| Compound | Symmetry | Functional | Remark | Result |
|---|---|---|---|---|
| Sr<sub>3</sub>CaHg<sub>2</sub>Ge<sub>2</sub> | P-4m2, tetragonal | DFT-r2SCAN | - | maximum phonon frequency at Γ (simulation cell) 164.7 cm⁻¹; alloy formation enthalpy from the Fm-3m parent compounds Sr<sub>2</sub>HgGe and Ca<sub>2</sub>HgGe 7.097 meV per atom |
| Ag8TeSe3 | P1 | DFT-r2SCAN | - | maximum phonon frequency at Γ (simulation cell) 174.6 cm⁻¹; alloy formation enthalpy from the P212121 parent compounds Ag<sub>2</sub>Te and Ag<sub>2</sub>Se 4.369 meV per atom |
| CsRbLi<sub>2</sub>BrCl<sub>3</sub> | Cm, monoclinic | DFT-r2SCAN | - | maximum phonon frequency at Γ (simulation cell) 360.8 cm⁻¹; alloy formation enthalpy from the Amm2 parent compounds CsRbLi<sub>2</sub>Br<sub>4</sub> and CsRbLi<sub>2</sub>Cl<sub>4</sub> 10.00 meV per atom |
| Zn2P2Se5S | P1 | r2SCAN+D3(BJ) | - | maximum phonon frequency at Γ (simulation cell) 541.2 cm⁻¹; alloy formation enthalpy from the R-3 parent compounds ZnPS<sub>3</sub> and ZnPSe<sub>3</sub> 2.953 meV per atom |
| Sr<sub>2</sub>HfZrO<sub>6</sub> | I4/m, tetragonal | SevenNet-l3i5 (machine-learned potential) | - | maximum phonon frequency at Γ (simulation cell) 794.5 cm⁻¹ |
| CsH<sub>2</sub>P | Amm2, orthorhombic | DFT-r2SCAN | - | maximum phonon frequency at Γ (simulation cell) 2318 cm⁻¹ |
| Ga<sub>4</sub>PN<sub>3</sub> | P6<sub>3</sub>mc, hexagonal | DFT-PBEsol | - | maximum phonon frequency at Γ (simulation cell) 614.5 cm⁻¹; alloy formation enthalpy from the P63mc parent compounds GaN and GaP 149.4 meV per atom |
| BeZnSe<sub>2</sub> | I-42d, tetragonal | DFT-HSE06 | - | maximum phonon frequency at Γ (simulation cell) 520.4 cm⁻¹ |
| Ba<sub>4</sub>AsP<sub>11</sub> | P1, triclinic | DFT-r2SCAN | - | maximum phonon frequency at Γ (simulation cell) 460.2 cm⁻¹; alloy formation enthalpy from the P21/c parent compounds BaP<sub>3</sub> and BaAs<sub>3</sub> 1.845 meV per atom |
| Al<sub>4</sub>S<sub>4</sub>TeSe | Imm2, orthorhombic | r2SCAN+D4 | - | maximum phonon frequency at Γ (simulation cell) 498.6 cm⁻¹; alloy formation enthalpy from the I41md parent compounds Al<sub>2</sub>S<sub>2</sub>Se and Al<sub>2</sub>S<sub>2</sub>Te 1.498 meV per atom |
| CaPd<sub>2</sub>As<sub>4</sub> | I4/mmm, tetragonal | PET-MAD-S 1.6 (machine-learned potential) | - | maximum phonon frequency at Γ (simulation cell) 267.9 cm⁻¹ |
| NbVAu<sub>2</sub> | P4/mmm, tetragonal | PET-OMat-S (machine-learned potential) | - | maximum phonon frequency at Γ (simulation cell) 192.9 cm⁻¹; alloy formation enthalpy from the P4/mmm parent compounds NbAu and VAu 17.02 meV per atom |
| Ba<sub>2</sub>CaSnSe<sub>2</sub>S<sub>2</sub> | P2/m, monoclinic | DFT-r2SCAN | - | maximum phonon frequency at Γ (simulation cell) 209.6 cm⁻¹ |
| HgF<sub>2</sub> | Fm-3m, cubic | DFT-PBEsol | - | maximum phonon frequency at Γ (simulation cell) 363.8 cm⁻¹ |
| YBiO<sub>2</sub>Se | I4mm, tetragonal | DFT-r2SCAN | - | maximum phonon frequency at Γ (simulation cell) 564.9 cm⁻¹ |
| Cd<sub>6</sub>Te<sub>5</sub>Se | P31m, trigonal | DFT-HSE06 | - | maximum phonon frequency at Γ (simulation cell) 169.8 cm⁻¹ |
| TlBiO4 | Cmmm | vdW-DF-cx | doubtful: a reported test of magnetic order or of stability may not show what is said of it | maximum phonon frequency at Γ (simulation cell) 576.7 cm⁻¹ |
| CaSn<sub>4</sub>S<sub>5</sub> | Immm, orthorhombic | PET-MAD-S 1.6 (machine-learned potential) | - | maximum phonon frequency at Γ (simulation cell) 235.1 cm⁻¹ |
| Hg<sub>3</sub>ZnSeTe<sub>3</sub> | Cm, monoclinic | PET-OMat-S (machine-learned potential) | - | maximum phonon frequency at Γ (simulation cell) 172.2 cm⁻¹ |
| hexagonal ZrO | P-62m, hexagonal | MACE-MPA-0 (machine-learned potential) | - | maximum phonon frequency at Γ (simulation cell) 525.3 cm⁻¹ |
| Pd<sub>3</sub>Au<sub>2</sub>Sn | P2/m, monoclinic | MACE-MPA-0 (machine-learned potential) | - | maximum phonon frequency at Γ (simulation cell) 166.2 cm⁻¹ |
| LaSO<sub>3</sub>Cl | P2<sub>1</sub>/m, monoclinic | DFT-r2SCAN | - | maximum phonon frequency at Γ (simulation cell) 1011 cm⁻¹ |
| Pd3Ni3CuAu2In3 | P-1 | DFT-r2SCAN | - | maximum phonon frequency at Γ (simulation cell) 216.2 cm⁻¹; alloy formation enthalpy from the Pmmm parent compounds PdNiAuIn and PdNiCuIn 8.444 meV per atom |
| Bi<sub>2</sub>SeTe<sub>2</sub> | C2/m, monoclinic | r2SCAN+D3(BJ) | - | maximum phonon frequency at Γ (simulation cell) 155.3 cm⁻¹ |